First-principles data

Cr2(OH)3Cl3 (space group Cm) by r²SCAN+U => bulk modulus 30 GPa
LiMnCoSb (space group F$\bar{4}$3m) by r²SCAN => bulk modulus 110 GPa
Sr$_3$MnGe$_4$As$_2$ (space group P$\bar{3}$m1) by r²SCAN => bulk modulus 50 GPa
MgHg3Te4 (space group P-43m) by r²SCAN+rVV10 => bulk modulus 42 GPa